First-principles data

Within PBEsol, diffusion of the Ru vacancy along the Σ5 (310)[001] symmetric tilt grain boundary in CsCl-type RuAl (remark: not checked against measurements) is found to have a segregation energy of the defect from the RuAl lattice interior (negative = trapped at the boundary) of -0.88 eV.

A surface Mg atom (bonded to 5 O, and to Cl of the adsorbate; level with the adsorbate-free surface's top heavy atom) beside intact adsorbed SiMe3Cl on clean MgO(100) (coverage 0.71 per nm²) was studied in r2SCAN+rVV10 (remark: at best metastable, as a reacted form is lower), where its shortest Mg-O bond distance equals 2.10 Å, its distance from Mg to its farthest bonded O neighbor equals 2.13 Å and its d(Mg–Cl_ads) equals 2.82 Å.

Within rev-vdW-DF2, NH3 adsorbed on Ru(0001) precovered with 0.6 cymene per nm² (1.59 nm² cell, cymene: p-cymene) (remark: this method missed its lab check on clean surfaces) is found to have an energy of adsorption (negative = exothermic) of -1.03 eV.

Within B3LYP-D4/C-PCM, the first transition state in the aqueous cleavage of the Si-C bond of Si(OH)3-CH2SiH3 (a cluster model of SiC or SiCO) by acid hydrolysis with H3O⁺ (2 further explicit waters, etchant at 1 mol/L, dissociative path; at this point: H transfer) is found to have a Si–C_LG distance (LG: leaving group) of 1.929 Å and an imaginary frequency magnitude of 1236 cm^-1.

An In atom (bonded to 6 O at 2.17 to 2.29 Å) in amorphous phase of In-Ga-Zn-O with 3:2:1 cation stoichiometry (defect-free, quenched sample 1) was studied in LAK on r2SCAN geometries (remark: such values missed their lab check, which had only other elements; a learned potential made the glass; the sign means little, as η is near 1), where its C_Q(¹¹⁵In) equals 79 MHz.

the aqueous oxidation of the Si-H bond of Si(OH)-H on an edge of a ten-atom cage cut from silicon and capped with H, as on a (100) face (a cluster model of silicon) by HO2⁻ (3 further explicit waters, etchant at 1 mol/L, multistep oxidation) was studied in B3LYP-D4/C-PCM (remark: this method missed its lab check), where its Gibbs free energy increase at 25 °C between the two points that define the ωB97M-V barrier equals 60.7 kJ/mol.

an isolated neutral Mn–Sb atom pair (lowest electronic state found, relative to the separate atoms) was studied in scalar-relativistic ωB97M-V (remark: not checked against measurements), where its E<sub>int</sub> at R = 0.7 Å equals 627.4 eV, its E<sub>int</sub> at R = 0.8 Å equals 389.0 eV, its E<sub>int</sub> at R = 0.9 Å equals 252.4 eV, its E<sub>int</sub> at R = 1 Å equals 165.8 eV, its E<sub>int</sub> at R = 1.1 Å equals 108.8 eV and its E<sub>int</sub> at R = 1.2 Å equals 71.28 eV.

interstitial Al in amorphous Al<sub>3</sub>O<sub>3</sub>N (charge +3, mean over cells) was studied in r2SCAN+rVV10 on r2SCAN geometries (remark: not checked against measurements; a learned potential made the glass; a lower path may be missing), where its overall barrier to travel 10 Å from the most stable position equals 3.04 eV.

Within r2SCAN-D4//ωB97X-D3(BJ), the gas-phase dissociative ionization e⁻ + P(NMe2)3 → P(NMe2)2⁺ + NMe2 + 2 e⁻ (remark: not checked against measurements) is found to have a thermochemical reaction threshold ΔE(0 K) of 8.13 eV.

Antimony replacing tellurium at the intrinsic stacking fault on the (111) plane in zinc telluride (ZnTe) (F-43m, no. 216) (charge -1) was studied in PBEsol on r2SCAN geometries (remark: not checked against measurements), where its dopant segregation energy at the site closest to the fault plane, taken from the side of the polar fault with the lower dopant energy, negative values meaning segregation is favored equals 0.026 eV and its dopant segregation energy at the most favorable site near the fault, taken from the side of the polar fault with the lower dopant energy, negative values meaning segregation is favored equals 0.011 eV.

Within r2SCAN, a defect pair of a Ge substitutional on Si and the N vacancy in beta-silicon nitride (on the N site with 3 Si neighbours at a mean 1.74 Å, net spin 0 μB at charge +1 and 1 μB at charge 0, in a metastable form at charge 0) (remark: such energies were too low in their lab check) is found to have an E<sub>em</sub>^vert (e⁻ capture, initial q = +1) of 1.43 eV, an E<sub>opt</sub> (vertical), electron photoionization to the conduction band from charge 0 of 3.03 eV, a vertical emission energy for radiative capture of a hole by the defect in charge state 0 of 1.95 eV and a vertical optical ionization energy, hole to the valence band, initial charge state +1 of 3.56 eV.

Within PBEsol, the (10-12)[1-210] symmetric tilt grain boundary in AlB2-type TiB2 (remark: not checked against measurements) is found to have a GB energy of 3.403 J m⁻².

Within r2SCAN + Kubo-Greenwood on PBEsol geometries, a random distribution of silicon vacancies in trivanadium silicide (V<sub>3</sub>Si) (Pm-3n, no. 223) (6.2 per 100 lattice sites, or 25% of the Si sites, atoms at rest, averaged over directions) (remark: not checked against measurements; many defects may have changed form on relaxing) is found to have a ρ<sub>0</sub> of 104 micro-ohm cm and a residual electrical resistivity normalized by defect concentration of 17 μΩ cm per % of sites.

Within r2SCAN ΔSCF, an O atom (neighbours In at 2.10 Å (which has 5 O), In at 2.14 Å (6 O), In at 2.15 Å (6 O); 2.76 Å from the defect) at an O vacancy holding one H (charge +1; as H on metal; the missing O was bonded to 2 In and 1 Ga; nearest metals Ga at 1.9 Å, In at 2.0 Å, In at 2.4 Å, Ga at 3.3 Å and Zn at 3.4 Å) in melt-quenched amorphous InGaZnO<sub>4</sub> (quench rate 3 K/ps) (remark: not checked against measurements; a learned potential made the glass; without the cell's charged background, about 0.2 eV higher per unit of positive charge) is found to have a XPS chemical shift ΔE<sub>b</sub> of the O 1s level relative to its mean in the defect-free film of -0.45 eV.

Within r2SCAN-D4//ωB97X-D3(BJ), the gas-phase dissociative ionization e⁻ + TeMe(SMe) → TeMe⁺ + SMe + 2 e⁻ (remark: not checked against measurements) is found to have a thermochemical reaction threshold ΔE(0 K) of 10.40 eV.

a 5-layer stack of WSe2 in AbA BcB CaC BcB AbA stacking (sites lettered from the bottom, anions in capitals) was studied in rev-vdW-DF2 (remark: not checked against measurements), where its vacuum-aligned VBM (upper-side vacuum) equals -5.013 eV and its E<sub>CBM</sub> w.r.t. the vacuum above the top surface equals -3.959 eV.

Within PBEsol, antipolar Pbca HfO<sub>2</sub> co-doped with 6.25% Al on the cation sublattice and 3.12% F on the anion sublattice (stress-free, one quasi-random Hf30Al2O62F2 cell) (remark: not checked against measurements) is found to have a minimum pseudocubic lattice parameter of 4.980 Å, an intermediate pseudocubic lattice parameter of 5.039 Å and a longest cell edge in the pseudocubic setting of 5.187 Å.

Within RPBE//r2SCAN+rVV10, the reaction H2S(g) → SH* + H* (dissociative adsorption) at two neighbouring rebonded atoms at a step's foot (bare Si and bare Si) on stepped silicon (001)-(2×1) surface, rebonded SB edge structure, all other surface sites capped by H (4.73 nm² cell) (remark: not checked against measurements) is found to have an adsorption energy before reaction, E(adsorbed) − E(separated) of -0.33 eV and an overall reaction energy, from the separated reactants to the product of -2.45 eV.

the reaction cod* → cyclo[CH2CH2CHCHCH2CHCHCH]* + H* on θ-CuAl2(001) (cod: 1,5-cyclooctadiene) was studied in non-spin-polarized r2SCAN+rVV10//rev-vdW-DF2 in VASP (remark: the same calculation in rev-vdW-DF2 missed its lab check; these minima needn't be the lowest), where its forward barrier height from the neighbouring reactant-side minimum to the transition state equals 0.824 eV and its transition-state energy relative to the local minimum just after it on the reaction path equals 0.297 eV.

Within r2SCAN, a Ga atom (bonded to 5 O; 3.38 Å from the defect) at interstitial H (charge -1; as a hydroxyl; nearest metals Ga at 2.4 Å, In at 2.6 Å, In at 2.7 Å, In at 3.2 Å and In at 3.2 Å) in amorphous phase of In-Ga-Zn-O with 2:2:1 cation stoichiometry (remark: not checked against measurements; a learned potential made the glass; metals trap two of the electrons, and in HSE06 such forms are almost never as stable as charge +1; includes a lasting rearrangement of the glass; without the cell's charged background, about 0.2 eV higher per unit of positive charge; with the core hole its sign may differ) is found to have an initial-state Ga 1s core-level binding energy shift relative to the Ga average in the defect-free film of -0.16 eV and a Ga 1s BE shift (initial state only, same atom, defective minus pristine) of 0.01 eV.

Within rev-vdW-DF2//r2SCAN+rVV10, the removal of one surface atom as GaCl3(g) on GaN(0001) (initially 0.75 ML OH + 0.25 ML H<sub>2</sub>O filling the Ga top sites) with 5.7 Cl atoms per nm² in place of OH (1.05 nm² cell) (remark: not checked against measurements; a rebuilt layer, which a real surface needn't reach; an upper bound; the polar slab has an unscreened field; the starting surface has a lower form) is found to have a lowest removal energy found among the sites, with any ligands supplied by the surface of 4.13 eV.

A Co substitutional on Hf in monoclinic hafnium oxide (charge -2, spin 3/2, about C1 symmetry, nucleus: O with 3 Hf at 2.09 to 2.20 Å and 1 Co at 2.27 Å, 2.27 Å from the atom with the most spin) was studied in HSE06, where its l = 1 component of the spin population in the atom's PAW sphere equals 0.023 electrons.

the vapor-phase conversion of RhCl(CO) into RhH(NH<sub>2</sub>)Cl(CO) via NH<sub>3</sub> oxidative addition was studied in ωB97M-V//ωB97X-D3(BJ), where its Eckart transmission coefficient at 100 °C for the highest-energy transition state of the singlet path equals 1.9, its Eckart transmission coefficient at 200 °C for the highest-energy transition state of the singlet path equals 1.5, its Eckart transmission coefficient at 300 °C for the highest-energy transition state of the singlet path equals 1.3 and its Eckart transmission coefficient at 400 °C for the highest-energy transition state of the singlet path equals 1.2.

the gas-phase dissociative electron attachment e⁻ + SH(OiPr) → S(OiPr) + H⁻ was studied in ωB97M-V//ωB97X-D3(BJ) (remark: not checked against measurements), where its thermochemical reaction threshold ΔE(0 K) equals 2.45 eV.